At the DFT-PBE level, alpha-MgH2 (P42/mnm) shows a formation energy from the elements of -0.18 eV/atom. In the lab, it shows a formation enthalpy of -75.3 kJ/mol (rutile).

According to optB88-vdW, GeS2 (Fdd2) (remark: doubtful: it includes the strain energy of another functional's geometry) has a formation energy from the elements of -0.40 eV/atom. Measurements on GeS2 (phase not stated) find a formation enthalpy of -125.4 kJ/mol (298 K).

At the WC level, Na2MoO4 (Fd-3m) shows a formation energy from the elements of -2.08 eV/atom. When it is measured, the formation enthalpy is -1468.1 kJ/mol (298 K).

According to PBEsol+D3(BJ), In4TeSe2S (Pm) has a formation energy from the elements of -0.43 eV/atom.